First-principles data

clean Cu(111), reaction CF3COOH → O2CCF3* + H*, 0.88 nm² cell by optB88-vdW//r²SCAN+rVV10 (remark: not checked against measurements) → ΔE, separated reactants → adsorbed products -0.90 eV